double perovskite RhZnLa₂O₆, (113̄)-oriented surface by DFT (r2SCAN) → surface energy γ 1.25 J/m2
TbMn6Ge6 (space group P6/mmm), (20-21) surface by DFT (r2SCAN) → surface energy γ 1.40 J/m2
V₃YO₉ (space group P2₁/m, no. 11), (001)-oriented surface by DFT (r2SCAN) (remark: perhaps lowered by a distortion) → surface energy γ 0.45 J/m2
Zr3GeSi (space group Cmmm), (201) surface by DFT (r2SCAN) → surface energy γ 2.05 J/m2
Ba4GaO (space group Cmcm), (011) surface by DFT (r2SCAN) → surface energy γ 0.24 J/m2
Co₁₃Pr₃B₂ (space group P6/mmm, no. 191), (101̄1)-oriented surface by DFT (r2SCAN) → surface energy γ 1.83 J/m2
Zr₅Sc₂O₁₃ (space group P1, no. 1), (111)-oriented surface by DFT (r2SCAN) → surface energy γ 1.10 J/m2
half-Heusler PtHoSb, (110)-oriented surface by r2SCAN+rVV10 → surface energy γ 1.50 J/m2
Fe₆TcSi (space group Cmmm, no. 65), (110)-oriented surface by DFT (r2SCAN) → surface energy γ 2.33 J/m2
Ca₅Ge₂N₆ (space group C2/c, no. 15), (110)-oriented surface by DFT (r2SCAN) → surface energy γ 1.05 J/m2
Pd₅Nb₄ (space group I4/mmm, no. 139), (411)-oriented surface by DFT (r2SCAN) → surface energy γ 2.02 J/m2
CdHgMg₂Se₄ (space group I4̄2m, no. 121), (110)-oriented surface by DFT (r2SCAN) → surface energy γ 0.40 J/m2